{"formula": "InGa4Al2Sb7", "sg": "R3m", "xc": "HSE06 hybrid DFT", "calculated Eg (direct) [eV]": 0.625}
{"formula": "Al1 Cl6 Cs2 Tl1", "sg": "Fm-3m", "xc": "HSE06 hybrid DFT", "calculated Eg (direct) [eV]": 5.246, "orientationally averaged effective hole mass (harmonic average) [mₑ]": 1.201}
{"formula": "Li2KAsI6", "sg": "R-3", "xc": "DFT (PBEsol)", "calculated Eg (direct) [eV]": 2.636}
{"formula": "Ag3 Br6 Cl1 I2", "sg": "C2/m", "xc": "SOGGA", "calculated Eg (direct) [eV]": 0.420}